formula, space group, case, experiment, theory, remark, result
hexagonal Zn₂Ag₃In₃, "P6̄m2, No. 187", -, -, BLYP, doubtful: it relaxed to a cell whose proportions differ from the given one's by over 8%, density of states within about 0.2 eV of the Fermi energy 0.320 states/eV per atom
In3NPAs, P3m1, -, -, DFT-PBEsol, -, density of states within about 0.2 eV of the Fermi energy 0.124 states/eV per atom
rhombohedral CdGePAs, "R3m, No. 160", -1% [0001] uniaxial strain, -, DFT-r2SCAN, -, density of states within about 0.2 eV of the Fermi energy 0.310 states/eV per atom
cubic tungsten trisulphide (WS₃), "Pm3̄m, No. 221", -, -, PBE+D3(BJ), -, density of states within about 0.2 eV of the Fermi energy 0.631 states/eV per atom; Fermi velocity averaged over the Fermi surface 5.262 10⁵ m/s; relative energy vs. the P4/nmm polymorph 46.95 meV atom⁻¹
cubic Cs₂AgAlH₆, "Fm3̄m, No. 225", -, -, revPBE, -, density of states within about 0.2 eV of the Fermi energy 0.021 states/eV per atom
simple cubic Se, Pm-3m, at 4.5 GPa, -, PBE+D3(BJ), -, density of states within about 0.2 eV of the Fermi energy 0.450 states/eV per atom; Fermi velocity averaged over the Fermi surface 16.88 10⁵ m/s
tetragonal SnCdS₂, "P4mm, No. 99", at 1.5 GPa, -, DFT-PBEsol, doubtful, density of states within about 0.2 eV of the Fermi energy 0.218 states/eV per atom
tetragonal SrNbO₃, "P4/mbm, No. 127", -, -, DFT-PBEsol, -, density of states within about 0.2 eV of the Fermi energy 0.242 states/eV per atom
trigonal hafnium ditelluride (HfTe₂), "P3̄m1, No. 164", "(0001) in-plane biaxial strain of +2%, no out-of-plane cell relaxation", -, DFT (LDA), -, density of states within about 0.2 eV of the Fermi energy 0.281 states/eV per atom; Fermi velocity averaged over the Fermi surface 4.529 10⁵ m/s
tetragonal Fe₂CoIn, "P4/mmm, No. 123", -, -, revTPSS, -, density of states within about 0.2 eV of the Fermi energy 0.714 states/eV per atom; Fermi velocity averaged over the Fermi surface 2.985 10⁵ m/s; DOS spin polarization near E_F -47.37 %; max. atomic spin moment m_s 2.604 μ_B
NiFe, Cm, +1% biaxial strain in the (001) plane, "unstrained Fe0.5Ni0.5 (alloy, Fm-3m): ordered moment 2.54 μB (single crystal, for Fe, 300 K, disordered, neutron scattering)", DFT-PBE, -, density of states within about 0.2 eV of the Fermi energy 0.785 states/eV per atom; DOS spin polarization near E_F -57.53 %; max. atomic spin moment m_s 2.713 μ_B; energy difference ΔE with respect to the unstrained lattice 1.558 meV atom⁻¹; mean in-plane stress σ_∥ (positive = tensile) 2.290 GPa
cubic TiGa₃, "Pm3̄m, No. 221", cell parameters taken from ScGa₃, -, SCAN, -, density of states within about 0.2 eV of the Fermi energy 0.569 states/eV per atom; Fermi velocity averaged over the Fermi surface 5.609 10⁵ m/s
tetragonal Ba₂PbGeO₆, "P4/mmm, No. 123", cell parameters taken from Ba₂PbSnO₆, -, r2SCAN+rVV10, -, density of states within about 0.2 eV of the Fermi energy 0.381 states/eV per atom
trigonal HfMoS₂Te₂, "P3m1, No. 156", under biaxial strain of -0.8% in the (0001) plane, -, DFT (LDA), -, density of states within about 0.2 eV of the Fermi energy 0.432 states/eV per atom
trigonal CdSiAsF, "P3m1, No. 156", -, -, rev-vdW-DF2, -, density of states within about 0.2 eV of the Fermi energy 0.338 states/eV per atom
titanium diselenide (TiSe₂), -, "atomically thin sheet, cell parameters taken from TiS₂", -, revPBE, -, density of states within about 0.2 eV of the Fermi energy 0.348 states/eV per atom
rhombohedral LaPd₂Si, "R3̄m, No. 166", -, -, PW91, -, density of states within about 0.2 eV of the Fermi energy 0.517 states/eV per atom; Fermi velocity averaged over the Fermi surface 5.710 10⁵ m/s
MgLu4Pd2Zn, R-3m, +1.2% biaxial strain in the (0001) plane, -, DFT-PBE, -, density of states within about 0.2 eV of the Fermi energy 0.545 states/eV per atom; energy difference ΔE with respect to the unstrained lattice 2.423 meV atom⁻¹; mean in-plane stress σ_∥ (positive = tensile) 1.491 GPa
orthorhombic cobalt monoboride (CoB), "Pnma, No. 62", at 5 GPa, -, DFT-PBE, doubtful, density of states within about 0.2 eV of the Fermi energy 0.181 states/eV per atom
δ-vanadium mononitride, -, -, -, MS2, -, density of states within about 0.2 eV of the Fermi energy 0.759 states/eV per atom; Fermi velocity averaged over the Fermi surface 4.520 10⁵ m/s
K4CuCrS4, I222, +1% biaxial strain in the (001) plane, -, PW91, -, density of states within about 0.2 eV of the Fermi energy 0.517 states/eV per atom; DOS spin polarization near E_F 100 %; max. atomic spin moment m_s 2.739 μ_B
trigonal BiCuCoSn, "P3m1, No. 156", -, -, vdW-DF-C09, -, density of states within about 0.2 eV of the Fermi energy 0.663 states/eV per atom; Fermi velocity averaged over the Fermi surface 4.619 10⁵ m/s
NaAu2, Fd-3m, at 2.5 GPa, -, DFT-PBEsol, -, density of states within about 0.2 eV of the Fermi energy 0.225 states/eV per atom
hexagonal SnBi, "P6₃/mmc, No. 194", -, -, WC, -, density of states within about 0.2 eV of the Fermi energy 0.542 states/eV per atom